With DFT-r2SCAN, we obtain for an interstitial H atom adjacent to an In substitutional on Sn in tetragonal rutile tin(IV) oxide (charge 0, C1 symmetry, local vibrational mode: the highest of 3, mainly a stretch of O-H) a share of the mode's kinetic energy (on the defect's H) of 0.94, a share of the mode's kinetic energy (on an O 0.98 Å from the defect's H) of 0.06 and an angle of the motion from the c axis (for the defect's H) of 88 degrees.
With ωB97M-V//ωB97X-D3(BJ), we obtain for the gas-phase EI fragmentation MoO2Cl2(OH2) + e⁻ → [MoOCl2(OH2)]⁺ + O + 2e⁻ (remark: not checked against measurements) a thermochemical threshold energy at 0 K of 13.40 eV.